ZrNbN₂ in I4₁/amd, #141, (001) plane strained biaxially by +1%; WC; density of states at the Fermi level: 0.455 states/eV per atom
TlInNP in R3m, #160, pressurized to 3 GPa; DFT (PBEsol); density of states at the Fermi level: 0.190 states/eV per atom
CsK4 in C2/m, on the lattice of CsRb4; RPBE (remark: doubtful); density of states at the Fermi level: 0.773 states/eV per atom
Sc₂Pb₂CP₂ in P-6m2, #187, in the Sc₂Cd₂CP₂ lattice; DFT (PBE); density of states at the Fermi level: 0.299 states/eV per atom
Li₂TaOsS₆ in R3, #146; DFT-LDA (remark: doubtful: the k-mesh, or the interpolation on it, may be too coarse); density of states at the Fermi level: 0.747 states/eV per atom
NiPtCu₆ in Fm-3m, #225; r2SCAN meta-GGA; density of states at the Fermi level: 0.459 states/eV per atom; shear modulus (Hill average): 57.99 GPa; Young's modulus (Hill average): 157.4 GPa; elastic constant C11: 222.5 GPa; elastic constant C12: 164.2 GPa; elastic constant C44: 91.61 GPa
RuCoIrSi₆ in I4mm, #107; DFT (PBEsol); density of states at the Fermi level: 0.436 states/eV per atom
BaCaNb₂O₆ in P4/mmm, #123; WC; density of states at the Fermi level: 0.263 states/eV per atom
Au₄PbSnP₄ in Amm2, #38, pressurized to 2 GPa; r2SCAN meta-GGA; density of states at the Fermi level: 0.318 states/eV per atom
Pt in Fm-3m, #225; DFT (PBE); density of states at the Fermi level: 2.096 states/eV per atom; mean Fermi velocity: 3.826 10⁵ m/s; shear modulus (Hill average): 54.60 GPa; Young's modulus (Hill average): 152.5 GPa; elastic constant C11: 302.4 GPa; elastic constant C12: 217.9 GPa [lab value: shear modulus 61 GPa (fcc), Young's modulus 172 GPa (fcc), C11 346.7 GPa (cubic, single crystal), C12 251 GPa (fcc)]
RuNiAl₂ in P4/mmm, #123; DFT-LDA; density of states at the Fermi level: 0.339 states/eV per atom; mean Fermi velocity: 5.500 10⁵ m/s
NbMoSe₃Te in P3m1, #156; vdW-DF-cx; density of states at the Fermi level: 0.807 states/eV per atom
TiTaAl₆ in P4/mmm, #123; DFT (PBE); density of states at the Fermi level: 0.266 states/eV per atom
TiWAl in P-6m2, #187, pressurized to 2.5 GPa; r2SCAN meta-GGA; density of states at the Fermi level: 0.395 states/eV per atom; mean Fermi velocity: 5.386 10⁵ m/s
FeCoZnSi in F-43m, #216, pressurized to 6 GPa; BLYP; density of states at the Fermi level: 1.317 states/eV per atom; mean Fermi velocity: 2.069 10⁵ m/s; spin polarisation near the Fermi level: -69.15 %; largest spin moment on one atom: 2.409 μB
Mn₃Co₃AsSbP in P-6, #174, pressurized to 2.5 GPa; DFT (PBE); density of states at the Fermi level: 0.545 states/eV per atom; spin polarisation near the Fermi level: -61.05 %; largest spin moment on one atom: 2.864 μB
Pr2MnTiO6 in Fm-3m; r2SCAN meta-GGA (remark: not the ground state); density of states at the Fermi level: 1.922 states/eV per atom; spin polarisation near the Fermi level: 76.59 %; largest spin moment on one atom: 2.236 μB
InGaBi₂ in R3m, #160, in the InGaSb₂ lattice; TPSS; density of states at the Fermi level: 0.082 states/eV per atom
1T-PtSe₂; DFT-LDA; density of states at the Fermi level: 0.275 states/eV per atom
CaGa₂ in P6/mmm, #191; r2SCAN meta-GGA; density of states at the Fermi level: 0.387 states/eV per atom; mean Fermi velocity: 7.704 10⁵ m/s
Mn₆AuGaC₂ in P4/mmm, #123, (100) plane strained biaxially by +1%; DFT (PBE); density of states at the Fermi level: 0.611 states/eV per atom; spin polarisation near the Fermi level: -53.02 %; largest spin moment on one atom: 2.724 μB; energy relative to the unstrained cell: 2.105 meV/atom; mean in-plane stress, positive in tension: 2.833 GPa
Ag₂CaNI in P4/mmm, #123, in the Na₂CaNI lattice; DFT-LDA; density of states at the Fermi level: 0.090 states/eV per atom
ReWS₂Se₂ in P-6m2, #187, +1% strain applied along the [1-100] axis; PBE+D3(BJ); density of states at the Fermi level: 0.449 states/eV per atom; energy relative to the unstrained cell: 0.888 meV/atom; uniaxial stress, positive in tension: 1.732 GPa
ScNbC₂ in R-3m, #166, (0001)-plane biaxial strain: +1%, cell clamped out of plane; DFT (PBE); density of states at the Fermi level: 0.158 states/eV per atom; mean Fermi velocity: 5.438 10⁵ m/s; energy relative to the unstrained cell: 4.044 meV/atom; mean in-plane stress, positive in tension: 5.369 GPa